Q: What does r2SCAN+rVV10 give for Pb3O4 (P2_1/c)?
A: The theoretical band-gap energy is 2.38 eV.
When Pb3O4 (P42/mbc) is measured, the band gap is 2.1 eV (n-type).

Task: estimate the HSE06 result for MgLaZnIn2(100) surface (I-4m2) (9.0 Å thick film).
Answer: work function Φ 3.23 eV

Task: estimate the PBEsol result for Fe2Si(11-20) surface (P-3m1) (5.8 Å thick film).
Answer: total magnetic moment per atom 1.06 μ_B/atom

Task: estimate the PBEsol+D3(BJ) result for the (11-20) surface of Al2PAs (P-6m2) (5.5 Å film) (remark: doubtful).
Answer: near-Fermi-level density of states (DOS, window half-width ≈ 0.2 eV) 0.196 states/eV per atom